Calculated properties

At the PBEsol + harmonic transition-state theory on rescaled r2SCAN geometries and vibrations level, O migration by the interstitial mechanism in Ti in P63/mmc (in the fastest direction, nearly isotropic, under 1 bar of O2, as if the solution stayed dilute and no compound formed) (remark: the same calculation in r2SCAN missed its lab check on diffusivities; beyond the dilute limit, so only a formal value) shows a log10 of the permeability in atoms/(m s) (100 °C) of 66.8, a log10 of the permeability in atoms/(m s) (400 °C) of 45.0 and a log10 of the permeability in atoms/(m s) (800 °C) of 35.0.